Task: estimate the r2SCAN meta-GGA result for γ-Sr2GeSe4 (temperature: 300).
Answer: share of the heat-carrying phonons' scattering that is by four-phonon collisions at 300 K by the Boltzmann equation in r2SCAN 20 % and free path beyond which half of the heat is carried at 300 K by the Boltzmann equation in r2SCAN 3.3 nm

Q: What does r2SCAN+U give for Rh2MoO6 (space group P42/mnm, #136)?
A: The largest atomic moment is 0.69 μB, the magnetisation is 0.00 T and the size of the spin polarisation at Fermi level is 67 %.

Q: What does r2SCAN meta-GGA give for AlCrO3 (space group R3c, #161)?
A: The volume is 9.1 Å³/atom.

Q: What does r2SCAN meta-GGA give for DyB3O6 (space group C2)?
A: The density is 4.11 g/cm³ and the energy above competing phases is 67 meV/atom.